DFT results

According to HSEsol, trigonal CaF6InV (space group P312) (-2.25% uniaxial strain along [0001], other dimensions held) has a lowest optical phonon frequency at Γ (imaginary shown as negative) of 54.26 cm-1.
According to r²SCAN, orthorhombic Cr2Ni (space group Fmmm) (on the lattice of Nb2Ni) has a lowest optical phonon frequency at Γ (imaginary shown as negative) of -133.4 cm-1.
At the SevenNet-l3i5 (machine-learned potential) level, hexagonal Ni3Sn (+1.6% biaxial strain in the (10-10) plane) shows a lowest optical phonon frequency at Γ (imaginary shown as negative) of 82.97 cm-1.
At the PBEsol level, orthorhombic LaPd4Pt (space group Cmmm) shows a lowest optical phonon frequency at Γ (imaginary shown as negative) of 35.69 cm-1.
At the HSE06 level, orthorhombic Nb3Ru (space group Immm) shows a lowest optical phonon frequency at Γ (imaginary shown as negative) of 157.8 cm-1.
According to PET-MAD-S 1.6 (machine-learned potential), tetragonal CrV7 (space group I4/mmm) (-1.5% biaxial strain in the (001) plane) has a lowest optical phonon frequency at Γ (imaginary shown as negative) of 155.0 cm-1.
As measured, Al2O4Sr (P21) has a refractive index of 1.649 (at 589 nm, least principal value). According to PBEsol, orthorhombic Al2O4Sr (space group Pnma) has a lowest optical phonon frequency at Γ (imaginary shown as negative) of 103.2 cm-1, a one-third of the trace of the high-frequency dielectric tensor of 3.691 and a mean long-wavelength refractive index of 1.921.
At the rVV10 level, hexagonal MoTe4V (space group P-6m2) shows a lowest optical phonon frequency at Γ (imaginary shown as negative) of 21.85 cm-1.
At the MACE-MPA-0 (machine-learned potential) level, Mg2ZnSSe2 (space group Imm2) shows a lowest optical phonon frequency at Γ (imaginary shown as negative) of 71.79 cm-1.
At the r²SCAN level, rhombohedral GeSi2Sn2 (space group R-3m) (+0.8% biaxial strain in the (0001) plane) shows a lowest optical phonon frequency at Γ (imaginary shown as negative) of 33.43 cm-1.
According to PET-OMat-S (machine-learned potential), tetragonal Al2In5Sb7 (space group I-4m2) has a lowest optical phonon frequency at Γ (imaginary shown as negative) of 28.37 cm-1.
According to PBEsol, Cs2Sb2STe3 (space group P1) has a lowest optical phonon frequency at Γ (imaginary shown as negative) of 22.11 cm-1, a one-third of the trace of the high-frequency dielectric tensor of 7.793 and a mean long-wavelength refractive index of 2.792.